We ran GGA-PBEsol on V solute substituting for Cu at the 60° dislocation with Burgers vector 1/2⟨110⟩ in cubic copper (Cu) (space group Fm-3m) (dislocation with b = 1/2⟨110⟩ lying along ⟨110⟩ in the (111) slip plane, defect–image distance 7.6 Å along the line) and found that its V nearest-neighbour distance at the dislocation core is 2.48 Å, its Löwdin charge on V at the dislocation core is -0.05 e, its Hirshfeld moment on the V atom at the dislocation core is 1.62 Bohr magnetons, its lowest-energy site to core center distance is 3.5 Å and its excess Voronoi volume of its most stable site in the clean dislocation core is 5.9 %.